{"compound": "Ni₈Fe", "space_group": "I4/mmm", "system": "Al as a dilute alloying solute", "method": "r²SCAN", "remark": "it replaces Fe", "enthalpy of dissolution per solute atom at saturation [eV]": 0.25, "volume change [Å³ per solute atom]": 0.7}
{"compound": "CuScHfSe4", "space_group": "Imma", "system": "Zr on Sc's site, in the growth that favours it most", "method": "r²SCAN with HSE06 band edges", "remark": "further charges may be stable", "defect formation energy at the valence band maximum (q = +1) [eV]": -0.29, "defect formation energy at the valence band maximum (q = 0) [eV]": 0.29}
{"compound": "strontianite (SrCO3)", "space_group": "Pnma", "system": "(100) surface, ending in CO3 over 2 Sr, from the bulk band edges", "method": "r²SCAN", "conduction band minimum below the vacuum level [eV]": 1.2}
{"compound": "AlLa₃O₆", "space_group": "Cmc2₁", "system": "Fe_Al defect", "method": "r²SCAN with HSE06 band edges", "unpaired-spin count for q = -3": 2}
{"compound": "diamond-cubic silicon", "system": "migration of the hafnium interstitial, charge state 0, unpaired electrons: 2", "method": "RPA+ on HSE06's orbitals", "remark": "If the spin changes on the way, to 0 unpaired electrons, the barrier in HSE06 could be as low as 2.17 eV; HSE06's own value at that k-point differs by 0.39 eV from that with the cell's usual sampling, so the defect's levels disperse or its state differs; The program warned of gap_may_close", "3D migration barrier [eV]": 2.35}
{"compound": "orthorhombic bismuth metasilicate", "space_group": "Cmc2₁", "system": "P_Si defect, optimal growth conditions for forming the defect", "method": "r²SCAN with HSE06 band edges", "defect formation energy at the valence band maximum (q = +1) [eV]": -1.76, "defect formation energy at the valence band maximum (q = -1) [eV]": 5.75}
{"compound": "hexagonal cadmium sulfide", "system": "In_Cd defect", "method": "HSE06", "remark": "further charges may be stable", "donor level (+1/0) above E_v [eV]": 2.20, "donor level (+1/0) below E_c [eV]": 0.03, "observed": "CdS (P63mc): defect level below the conduction band 33.8 meV (for In, donor), defect level below the conduction band 0.03 eV (for In, donor, on Cd site)"}
{"compound": "CaCo2As2", "space_group": "I4/mmm", "system": "(101) surface, ending in half a plane of Ca over Co", "method": "r²SCAN", "specific surface energy [J m-2]": 1.3}